Simulation summary

When tetragonal Al2CuAg [I-4m2] is calculated with GGA-PBEsol (remark: doubtful), the c-axis resistivity scaling figure of merit (ρ0λ) is 9.158 10⁻¹⁶ Ω m². When tetragonal Ni3PdSi2 [P4mm] is calculated with r2SCAN meta-GGA, the c-axis resistivity scaling figure of merit (ρ0λ) is 31.40 10⁻¹⁶ Ω m². When tetragonal Al3Pt2 [I4/mmm] (in the unit cell of Ru2Al3) is calculated with r2SCAN meta-GGA, the c-axis resistivity scaling figure of merit (ρ0λ) is 15.37 10⁻¹⁶ Ω m². We ran r2SCAN meta-GGA on trigonal Sc3As2S [P-3m1] and found that its c-axis resistivity scaling figure of merit (ρ0λ) is 20.40 10⁻¹⁶ Ω m². We ran r2SCAN meta-GGA on hexagonal Ga3Au2Y [P6/mmm] (in the unit cell of YRh2Ga3) (remark: doubtful) and found that its c-axis resistivity scaling figure of merit (ρ0λ) is 16.54 10⁻¹⁶ Ω m². When BaGe2Si2 [P-3m1] is calculated with r2SCAN meta-GGA, the c-axis resistivity scaling figure of merit (ρ0λ) is 35.66 10⁻¹⁶ Ω m². We ran r2SCAN meta-GGA on Ir2Si3 [P-3m1] and found that its c-axis resistivity scaling figure of merit (ρ0λ) is 34.25 10⁻¹⁶ Ω m². We ran r2SCAN meta-GGA on Ta2CO [P3m1] and found that its c-axis resistivity scaling figure of merit (ρ0λ) is 107.4 10⁻¹⁶ Ω m². When tetragonal AlGa2Cu3 [P4/mmm] (in the unit cell of Ni3Ga2Al) is calculated with GGA-PBEsol, the c-axis resistivity scaling figure of merit (ρ0λ) is 8.001 10⁻¹⁶ Ω m². We ran r2SCAN meta-GGA on NbZr2CN2 [I4mm] and found that its c-axis resistivity scaling figure of merit (ρ0λ) is 23.74 10⁻¹⁶ Ω m². We ran r2SCAN meta-GGA on hexagonal Al3Cu2Ca [P6/mmm] and found that its c-axis resistivity scaling figure of merit (ρ0λ) is 15.00 10⁻¹⁶ Ω m². When BaLiSi [P63/mmc] is calculated with r2SCAN meta-GGA, the c-axis resistivity scaling figure of merit (ρ0λ) is 20.19 10⁻¹⁶ Ω m². We ran r2SCAN meta-GGA on rhombohedral PdRuO2 [R-3m] (remark: doubtful: two programs disagree under PBEsol) and found that its c-axis resistivity scaling figure of merit (ρ0λ) is 86.58 10⁻¹⁶ Ω m². When rhombohedral Zn3AuMg2 [R-3m] is calculated with r2SCAN meta-GGA, the c-axis resistivity scaling figure of merit (ρ0λ) is 12.95 10⁻¹⁶ Ω m². We ran r2SCAN meta-GGA on MgLa2N2 [I4/mmm] and found that its c-axis resistivity scaling figure of merit (ρ0λ) is 13.99 10⁻¹⁶ Ω m². We ran r2SCAN meta-GGA on rhombohedral PtRu2 [R32] and found that its c-axis resistivity scaling figure of merit (ρ0λ) is 5.584 10⁻¹⁶ Ω m². When TaAgAl [P4/nmm] is calculated with r2SCAN meta-GGA, the c-axis resistivity scaling figure of merit (ρ0λ) is 73.18 10⁻¹⁶ Ω m². We ran GGA-PBEsol on Au3ZnGa2 [P4/mmm] (on the lattice of Ir3ZnGa2) and found that its c-axis resistivity scaling figure of merit (ρ0λ) is 11.41 10⁻¹⁶ Ω m². When rhombohedral Al3NiTa2 [R-3m] is calculated with r2SCAN meta-GGA, the c-axis resistivity scaling figure of merit (ρ0λ) is 14.71 10⁻¹⁶ Ω m². We ran r2SCAN meta-GGA on hexagonal Ag4NiCa [P-6m2] and found that its c-axis resistivity scaling figure of merit (ρ0λ) is 11.87 10⁻¹⁶ Ω m². We ran r2SCAN meta-GGA on tetragonal SnLaN [P4/nmm] and found that its c-axis resistivity scaling figure of merit (ρ0λ) is 120.5 10⁻¹⁶ Ω m². We ran r2SCAN meta-GGA on tetragonal Zn2PdMg3 [P4/mmm] and found that its c-axis resistivity scaling figure of merit (ρ0λ) is 12.40 10⁻¹⁶ Ω m². When CoPdO2 delafossite (P = 10 GPa) is calculated with r2SCAN+rVV10, the c-axis resistivity scaling figure of merit (ρ0λ) is 6567 10⁻¹⁶ Ω m². When tetragonal Au2BaB2 [I4/mmm] is calculated with r2SCAN meta-GGA, the c-axis resistivity scaling figure of merit (ρ0λ) is 22.45 10⁻¹⁶ Ω m². We ran r2SCAN meta-GGA on HfTiSi [I4/mmm] and found that its c-axis resistivity scaling figure of merit (ρ0λ) is 12.90 10⁻¹⁶ Ω m² and its relative total energy (P-62m phase taken as zero) is 41.41 meV/atom. When hexagonal InCu3Pd2 [P-62m] (in the unit cell of Au2Cu3In) is calculated with GGA-PBEsol, the c-axis resistivity scaling figure of merit (ρ0λ) is 11.20 10⁻¹⁶ Ω m². When BaMg2AgIn [I4mm] is calculated with r2SCAN meta-GGA, the c-axis resistivity scaling figure of merit (ρ0λ) is 18.88 10⁻¹⁶ Ω m². We ran GGA-PBEsol on ZrIrAl [P63/mmc] and found that its c-axis resistivity scaling figure of merit (ρ0λ) is 10.27 10⁻¹⁶ Ω m². We ran GGA-PBEsol on tetragonal Cd2SrGe2 [I4/mmm] and found that its c-axis resistivity scaling figure of merit (ρ0λ) is 10.91 10⁻¹⁶ Ω m². When NbNiGe [P63mc] is calculated with r2SCAN meta-GGA, the c-axis resistivity scaling figure of merit (ρ0λ) is 8.985 10⁻¹⁶ Ω m². We ran GGA-PBEsol on tetragonal AgCaGeSi2 [I4mm] and found that its c-axis resistivity scaling figure of merit (ρ0λ) is 58.09 10⁻¹⁶ Ω m². When tetragonal InAg2MgBa [I-4m2] is calculated with r2SCAN meta-GGA, the c-axis resistivity scaling figure of merit (ρ0λ) is 26.45 10⁻¹⁶ Ω m².